Calculated properties

H-terminated 2×1 surface of 3C-SiC(001), neutral O atom on C's site, 1.52 nm² supercell / RPBE//r2SCAN+rVV10 (remark: r2SCAN+rVV10 missed its lab check; includes a rearrangement of the surface) / segregation energy from layer 8 to layer 2, negative if favorable: -0.46 eV / segregation energy from the eighth atomic layer to the fourth atomic layer (between the dimer rows) (negative if favourable): 0.16 eV / segregation energy from the eighth atomic layer to the fourth atomic layer (under a dimer row) (negative if favourable): 0.33 eV / segregation energy E(L6) − E(L8): 0.05 eV